Task: estimate the HSE06+D3 result for Ag3InAl2Te6 (silver indium aluminum telluride) [I-4, tetragonal].
Answer: computed VBM–CBM gap 1.84 eV

Q: What does r²SCAN give for Cs2TiGe3O9 [P63/m]?
A: The shear modulus G is 46 GPa and the Young's modulus is 113 GPa.

Task: estimate the r²SCAN+rVV10 result for Sc4Sb3Te [Cmmm].
Answer: mean atomic volume 25.1 Å^3/atom

Q: What does GGA-PBEsol give for La6WO12 [R-3]?
A: The average surface energy γ_avg of the Wulff particle is 0.687 J/m^2, the dominant facet family's share of the equilibrium crystal shape (ECS) area is 67 %, the equilibrium morphology flatness is 1.04, the elongation of the equilibrium crystal shape is 1, the Wadell sphericity of the Wulff polyhedron is 0.86 and the nanoparticle formation energy (size 5 nm) is -3.206 eV atom⁻¹.

Q: What does HSE06 give for strontium oxyapatite (O25P6Sr10)?
A: The computed smallest direct band-gap energy E_g,dir is 4.04 eV, the density is 3.99 g cm⁻³ and the energy above the convex hull of competing phases is -5 meV atom⁻¹.

Task: estimate the r²SCAN result for La9Al3N2 [P-3m1].
Answer: K_0 48 GPa

Q: What does r²SCAN give for the Ti-Mn compound Ti2Mn [I4/mmm, tetragonal]?
A: The elongation of the equilibrium crystal shape is 1, the equilibrium morphology flatness is 1.134, the dominant facet family's share of the equilibrium crystal shape (ECS) area is 42 %, the average surface energy γ_avg of the Wulff particle is 1.86 J/m^2, the nanoparticle formation energy (size 5 nm) is 0.160 eV atom⁻¹ and the Wadell sphericity of the Wulff polyhedron is 0.94.

Q: What does r²SCAN+rVV10 give for SrRhSb (strontium rhodium antimonide) [Pnma, orthorhombic]?
A: The shear modulus G is 35 GPa and the Young's modulus is 91 GPa.